Simulation summary

With PBEsol+DMFT, we obtain for VMoN (100) in P4/nmm (4.3 Å thick) a calculated VBM–CBM gap of 0.00 eV.
With DFT (r2SCAN), we obtain for B5N4P (100) in I-4 (9.0 Å thick) a calculated VBM–CBM gap of 1.78 eV.
With hybrid DFT (HSE06), we obtain for Ir2O2F3 (110) in C2/c (8.7 Å thick) (remark: doubtful) a calculated VBM–CBM gap of 0.26 eV.
Calculations on CuHg2BS4 in C2 with HSEsol yield a calculated VBM–CBM gap of 1.19 eV.
With DFT (PBEsol), we obtain for Ca3Ag2F8 (100) in P2/m (20.0 Å thick) a calculated VBM–CBM gap of 1.86 eV.
With DFT (PBEsol), we obtain for a (110) surface slab of La5ScZn4 (about 8 Å thick, with mercury in place of the outermost zinc) a calculated VBM–CBM gap of 0.00 eV.
Calculations on Y2ScAg in P4/mmm with DFT (PBEsol) yield a calculated VBM–CBM gap of 0.00 eV.
With hybrid DFT (HSE06), we obtain for a free-standing 2D crystal of TaMoS2Te2 in Pm (N = 2 layers) a calculated VBM–CBM gap of 0.00 eV.
Calculations on LiTl2TiCl6 (10-10) in P-3m1 (5.9 Å thick) with MS-PBEl yield a calculated VBM–CBM gap of 0.99 eV.
Calculations on CaScSe2 (110) in P4/mmm (5.6 Å thick) with hybrid DFT (HSE06) yield a calculated VBM–CBM gap of 0.00 eV.
Calculations on a (010) surface slab of Ta3Al (slab thickness of about 10 Å, indexed in the ordered cell, Al atoms nearest the surface replaced with In) with hybrid DFT (HSE06) yield a calculated VBM–CBM gap of 0.00 eV.
Calculations on Ti8Ru6CuAg in Fmm2 with DFT (PBEsol) yield a calculated VBM–CBM gap of 0.00 eV.
Calculations on InGa3AsPSb2 in I2_12_12_1 with DFT (r2SCAN) yield a calculated VBM–CBM gap of 0.28 eV.
With DFT (LDA), we obtain for Ni3Si in I4/mmm a calculated VBM–CBM gap of 0.00 eV. In the lab, Ni3Si (Pm-3m) shows a band gap of 0 eV (metallic, no gap).
Calculations on the (11-20) surface of Hf2S in P63/mmc (6.7 Å film) with DFT (PBEsol) yield a calculated VBM–CBM gap of 0.00 eV.
Calculations on Ta2MnFe in Fm-3m with DFT (PBEsol) yield a calculated VBM–CBM gap of 0.00 eV.
Calculations on Zn2Al3GaSe8 in R-3m with GAM yield a calculated VBM–CBM gap of 0.69 eV.
With DFT (r2SCAN), we obtain for La2YNi in P4mm a calculated VBM–CBM gap of 0.00 eV.
Calculations on a free-standing 2D crystal of UO2Br with DFT (PBEsol) (remark: doubtful) yield a calculated VBM–CBM gap of 0.00 eV.
With HSEsol, we obtain for ZrRuPdGa (100) in I-4m2 (4.2 Å thick) a calculated VBM–CBM gap of 0.00 eV.
Calculations on In3P2As in Pmm2 with hybrid DFT (HSE06) yield a calculated VBM–CBM gap of 1.05 eV.
With MS-B86bl, we obtain for Sr2CuSi (11-20) in R3m (4.2 Å thick) a calculated VBM–CBM gap of 0.00 eV.
With DFT (LDA), we obtain for a (0001) surface slab of Ti3Mo2 (approximately 9 Å thick, {111} in cubic notation, with manganese replacing the outermost titanium) a calculated VBM–CBM gap of 0.00 eV.
Calculations on YFePdSi2 (100) in I-4m2 (7.9 Å thick) with HISS yield a calculated VBM–CBM gap of 0.00 eV.